Computed values

formula & space group & case & method & remark & result \\
\hline
AlBaGaSe$_{4}$ & P4/nbm & - & MACE-MPA-0 (machine-learned potential) & without LO-TO splitting & highest zone-center phonon frequency 369 cm-1 \\
cubic CaO$_{3}$Si perovskite & Pm$\bar{3}$m & uniaxial [001] strain of -1% & r2SCAN & without LO-TO splitting & highest zone-center phonon frequency 774 cm-1 \\
InGa4N5 & R3m & - & GFN1-xTB (tight binding) & - & shear modulus (Hill average) 47.72 GPa; Young's modulus (Hill average) 122.5 GPa; elastic constant C11 162.6 GPa; elastic constant C12 60.61 GPa; elastic constant C13 54.47 GPa; elastic constant C33 182.0 GPa \\
CaCdF$_{6}$Rb$_{2}$ & Fm$\bar{3}$m & - & SevenNet-l3i5+D3(BJ) (machine-learned potential) & - & formation energy -3.06 eV/atom \\
BCuHgSe$_{4}$Zn & I$\bar{4}$ & - & PBEsol & without LO-TO splitting & highest zone-center phonon frequency 573 cm-1 \\
As$_{2}$CaLaPd$_{2}$ & P$\bar{3}$m1 & uniaxial [11$\bar{2}$0] strain of +1.2% & PBEsol & - & density of states within about 0.2 eV of the Fermi level 0.333 states/eV per atom; energy relative to the unstrained cell 0.825 meV/atom; uniaxial stress, positive in tension 1.135 GPa \\
GePb$_{2}$Sn & Pmm2 & at a pressure of 4.5 GPa & r2SCAN+rVV10+SOC & - & density of states within about 0.2 eV of the Fermi level 0.142 states/eV per atom \\
As$_{2}$In$_{3}$N & P3m1 & - & HSE06 & - & lowest optical phonon at the zone centre (negative if imaginary) 38.32 cm⁻¹ \\
Al$_{3}$NbRh$_{2}$ & P4/mmm & - & HSE06 & - & formation energy -1.03 eV/atom \\
Mn3ZnC & Pm-3m & +2.4% biaxial strain in the (110) plane & PBEsol & without LO-TO splitting & highest zone-center phonon frequency 746 cm-1 \\
Ge$_{2}$Pd$_{2}$Si & Cm & - & r2SCAN & - & bulk modulus 109 GPa \\
Hg$_{3}$MgS$_{4}$ & P3m1 & - & r2SCAN+D3(BJ) & - & calculated band gap 0.45 eV \\
CdClF$_{2}$In & P4mm & - & HSE06+BSE & - & refractive index at 589 nm with excitons 2.264 \\
Re$_{4}$S$_{4}$SeTe$_{3}$ & R3m & - & PBEsol & - & lowest optical phonon at the zone centre (negative if imaginary) 86.77 cm⁻¹ \\
AgAsCl$_{6}$Na & C2 & - & PBEsol & - & volume 25.2 Å³/atom \\
Al$_{3}$B$_{2}$InSb$_{6}$ & P3m1 & - & PET-OMat-S (machine-learned potential) & without LO-TO splitting & highest zone-center phonon frequency 528 cm-1 \\
FeNbPdPt & I$\bar{4}$m2 & lattice parameters set to VFePtPd values & PET-OMat-S (machine-learned potential) & without LO-TO splitting & highest zone-center phonon frequency 234 cm-1 \\
F$_{6}$SnZn & P312 & - & PET-MAD-S 1.6 (machine-learned potential) & - & elastic constant C44 42.70 GPa; Poisson's ratio (Hill average) 0.253; longitudinal speed of sound in a polycrystal 4.466 km/s; transverse speed of sound in a polycrystal 2.570 km/s; elastic Debye temperature 364.5 K \\
AgBaInZn & R3m & - & PET-OMAD-S (machine-learned potential) & - & bulk modulus 39 GPa \\
Li$_{2}$SnTe$_{4}$Zn & I$\bar{4}$2m & - & BEEF-vdW & - & volume 32.3 Å³/atom \\
I$_{2}$KTl & R3m & - & HSE06 & - & lowest optical phonon at the zone centre (negative if imaginary) 35.52 cm⁻¹ \\
BePRb & P$\bar{6}$m2 & lattice parameters set to RbBeAs values & PBEsol & without LO-TO splitting & highest zone-center phonon frequency 500 cm-1 \\
Ta$_{2}$TiW & C2 & - & EAM (force field) & - & volume 17.3 Å³/atom \\
CuHfMoZr & F$\bar{4}$3m & - & r2SCAN & - & density 10.09 g/cm³; mean distance to the nearest neighbour 2.842 Å; lattice constant a 6.562 Å; mean distance from the Cu site to its 8 nearest neighbours 2.842 Å \\